Simulation summary

Q: What does r2SCAN+rVV10 give for the reaction N-H* + Sn(NMe2)4 → N-Sn(NMe2)3* + HNMe2 (first ligand exchange) on Si(100)-(2×1) fully terminated by H–Si–Si–NH₂ dimers, all oriented the same way along the row (in-plane supercell area of 1.18 nm²)?
A: The new Sn-N bond length in the product is 2.02 Å.